[r²SCAN] Ba2Pt5Cu5 (Pmmm, orthorhombic): atomic volume = 18 A^3/atom
[r2SCAN+U] MnVO4·H2O (C2/c, monoclinic): manganese 3d occupation number per atom = 4.8, manganese 3d band centre (filled states only, valence band top at zero) = -3.12 eV, vanadium 3d occupation number per atom = 2.9, vanadium 3d band centre (filled states only, valence band top at zero) = -3.43 eV, oxygen 2p occupation number per atom = 4.9, oxygen 2p band centre (filled states only, valence band top at zero) = -2.84 eV
[r²SCAN] Ca2In2O5 (Ima2, orthorhombic): effective mass of holes in the c direction = 0.42 m_0, effective mass of holes in the b direction = 1.0 m_0
[r²SCAN] RhAuGa4 (Imma, orthorhombic): CIELAB lightness L* = 81, a* coordinate in CIELAB color space = 9, color parameter b* = 10, chroma (C*ab) = 13